First-principles data

Ga8SbBr8Cl7 (space group C2) by rev-vdW-DF2 => magnetic moment per atom 0.00 μB per atom
BiRu3O9 (space group R-3) by HSE06+D3 => computed VBM–CBM gap 1.81 eV
AlSi29C29N (space group Cm) by HSE06 => computed VBM–CBM gap 3.16 eV
Re3Si4Te3(110) slab (space group Im-3m) by r²SCAN+rVV10 => surface energy per unit area 1.12 J/m²
SrZn15SeS15 (space group Pc) by r²SCANh => magnetic moment per atom 0.00 μB per atom
BaZnSi (space group P-6m2) by r²SCAN (remark: metallic, and in good metals electrons carry most of the heat) => Debye sound velocity 2.96 km/s, maximum speed of sound in any direction 4.73 km/s, minimum sound velocity over all directions 2.42 km/s, polycrystalline acoustic impedance 21.2 MRayl, minimum lattice thermal conductivity at 300 K (Cahill model) 0.58 W/m-K
Y2CdSe4 (space group Pnma) by r²SCAN+rVV10 => V/N 28.1 Å3/atom
TmWN3 (space group C2/c) by r²SCAN => heat of formation -1.23 eV per atom
Ta2ReAu (space group P4/nmm) by r²SCAN => bulk modulus 251 GPa
Co2NiPt3 (space group P2_1/m) by r²SCAN => magnetic moment per atom 1.04 μB per atom
Ca3EuCl4F4 (space group P4mm) by r²SCAN => heat of formation -3.51 eV per atom
Fe24TeS47 (space group Pm) by r²SCAN => density ρ 5.03 g/cm³, energy above the convex hull of competing phases 20 meV per atom, cohesion energy 3.99 eV per atom
RbYGeO4 (space group Pnma), no spin by r²SCAN+rVV10 => computed VBM–CBM gap 4.36 eV
AlNbO3 (space group Cm) by HSE06 => computed direct band gap 2.38 eV, computed E_gap with SO coupling 2.30 eV
LiCuCdSiSe2S2 (space group Pc) by r²SCAN+rVV10 => V/N 21.1 Å3/atom
SrBiO2I (space group Cmcm) by r²SCAN => bulk modulus 41 GPa